Calculated properties

crystal  symmetry  functional  result
Tl4CaU3O12  Im-3m  DFT (r2SCAN)  EFG tensor eigenvalue Vzz for Tl 3.06 ×10²¹ V/m²; EFG asymmetry parameter η at the Tl site 0.00; EFG tensor eigenvalue Vzz for Ca 0.00 ×10²¹ V/m²; EFG tensor eigenvalue Vzz for U 29.6 ×10²¹ V/m²; EFG asymmetry parameter η at the U site 0.00
YVMnSi2  I-4m2  DFT (r2SCAN)  EFG tensor eigenvalue Vzz for Y -2.65 ×10²¹ V/m²; EFG asymmetry parameter η at the Y site 0.00; EFG tensor eigenvalue Vzz for V -0.57 ×10²¹ V/m²; EFG asymmetry parameter η at the V site 0.00; magnitude of CQ(V) 0.718 MHz; highest NQR transition frequency for V 0.154 MHz
Zr3Mn2  C2/c, No. 15  DFT (r2SCAN)  EFG tensor eigenvalue Vzz for Mn -3.16 ×10²¹ V/m²; EFG asymmetry parameter η at the Mn site 0.70; magnitude of CQ(Mn) 25.2 MHz; highest NQR transition frequency for Mn 7.01 MHz
TlIn4S5Br  P21/m, No. 11  DFT (r2SCAN)  EFG tensor eigenvalue Vzz for Tl -5.13 ×10²¹ V/m²; EFG asymmetry parameter η at the Tl site 0.24; EFG tensor eigenvalue Vzz for Br -12.0 ×10²¹ V/m²; EFG asymmetry parameter η at the Br site 0.23; magnitude of CQ(Br) 89.8 MHz; highest NQR transition frequency for Br 45.3 MHz
Sc5Ag4Ga  P4/mmm  DFT (r2SCAN)  EFG tensor eigenvalue Vzz for Ga -2.58 ×10²¹ V/m²; EFG asymmetry parameter η at the Ga site 0.00; magnitude of CQ(Ga) 10.7 MHz; highest NQR transition frequency for Ga 5.34 MHz
Fr2SbI5  I4mm, No. 107  r2SCAN+rVV10  EFG tensor eigenvalue Vzz for Fr 4.86 ×10²¹ V/m²; EFG asymmetry parameter η at the Fr site 0.59; EFG tensor eigenvalue Vzz for Sb -9.37 ×10²¹ V/m²; EFG asymmetry parameter η at the Sb site 0.00; magnitude of CQ(Sb) 123 MHz; highest NQR transition frequency for Sb 36.9 MHz
PtTeS  P3m1  r2SCAN+rVV10  EFG tensor eigenvalue Vzz for Te -10.6 ×10²¹ V/m²; EFG asymmetry parameter η at the Te site 0.00; EFG tensor eigenvalue Vzz for S -2.33 ×10²¹ V/m²; EFG asymmetry parameter η at the S site 0.00; magnitude of CQ(S) 3.91 MHz; highest NQR transition frequency for S 1.95 MHz
La2MgZr  P4/mmm, No. 123  DFT (r2SCAN)  EFG tensor eigenvalue Vzz for La -12.7 ×10²¹ V/m²; EFG asymmetry parameter η at the La site 0.00; magnitude of CQ(La) 63.5 MHz; highest NQR transition frequency for La 13.6 MHz; EFG tensor eigenvalue Vzz for Mg -0.18 ×10²¹ V/m²; EFG asymmetry parameter η at the Mg site 0.00
CaHgO2  R-3m, No. 166  DFT (r2SCAN)  EFG tensor eigenvalue Vzz for Ca 2.38 ×10²¹ V/m²; EFG asymmetry parameter η at the Ca site 0.00; magnitude of CQ(Ca) 2.35 MHz; highest NQR transition frequency for Ca 0.504 MHz; EFG tensor eigenvalue Vzz for O 13.4 ×10²¹ V/m²; EFG asymmetry parameter η at the O site 0.00
RbV5Se8  C2/m, No. 12  DFT (r2SCAN)  EFG tensor eigenvalue Vzz for Rb 4.92 ×10²¹ V/m²; EFG asymmetry parameter η at the Rb site 0.32; magnitude of CQ(Rb) 15.9 MHz; highest NQR transition frequency for Rb 8.08 MHz
TiNi9Ga2  P4/mmm, No. 123  DFT (r2SCAN)  EFG tensor eigenvalue Vzz for Ti 0.46 ×10²¹ V/m²; EFG asymmetry parameter η at the Ti site 0.00; magnitude of CQ(Ti) 2.76 MHz; highest NQR transition frequency for Ti 0.592 MHz; EFG tensor eigenvalue Vzz for Ga 0.08 ×10²¹ V/m²; EFG asymmetry parameter η at the Ga site 0.00
TlGdCu2F8  I422  r2SCAN+U  EFG tensor eigenvalue Vzz for Cu -16.2 ×10²¹ V/m²; EFG asymmetry parameter η at the Cu site 0.06; magnitude of CQ(Cu) 86.4 MHz; highest NQR transition frequency for Cu 43.2 MHz; EFG tensor eigenvalue Vzz for F 9.21 ×10²¹ V/m²; EFG asymmetry parameter η at the F site 0.36
BaAgInSn2  I-4m2, No. 119  DFT (r2SCAN)  EFG tensor eigenvalue Vzz for In -8.37 ×10²¹ V/m²; EFG asymmetry parameter η at the In site 0.00; magnitude of CQ(In) 156 MHz; highest NQR transition frequency for In 26.0 MHz; EFG tensor eigenvalue Vzz for Sn -12.2 ×10²¹ V/m²; EFG asymmetry parameter η at the Sn site 0.42
Mg5InGa2  Imm2, No. 44  DFT (r2SCAN)  EFG tensor eigenvalue Vzz for In 4.88 ×10²¹ V/m²; EFG asymmetry parameter η at the In site 0.89; magnitude of CQ(In) 91.1 MHz; highest NQR transition frequency for In 14.2 MHz
CrFeSi2  P21, No. 4  DFT (r2SCAN)  EFG tensor eigenvalue Vzz for Cr 2.01 ×10²¹ V/m²; EFG asymmetry parameter η at the Cr site 0.88; magnitude of CQ(Cr) 7.28 MHz; highest NQR transition frequency for Cr 4.08 MHz; EFG tensor eigenvalue Vzz for Fe 1.84 ×10²¹ V/m²; EFG asymmetry parameter η at the Fe site 0.13
PaPd6In  P4/mmm  DFT (r2SCAN)  EFG tensor eigenvalue Vzz for In 0.52 ×10²¹ V/m²; EFG asymmetry parameter η at the In site 0.00; magnitude of CQ(In) 9.68 MHz; highest NQR transition frequency for In 1.61 MHz